{"formula": "rhombohedral In3AlSe6", "sg": "R3, rhombohedral", "case": "biaxial ε∥ = -1.5%, (0001) plane", "xc": "hybrid DFT (HSE06)", "calculated smallest direct gap [eV]": 0.721}
{"formula": "trigonal Mg2Au3Sb", "sg": "P-3m1, trigonal", "case": "in the unit cell of Mg2Ir3Sb", "xc": "DFT (r2SCAN)", "mean distance to the nearest neighbour [Å]": 2.626, "mean distance from the Au site to its first shell of neighbours [Å]": 2.880}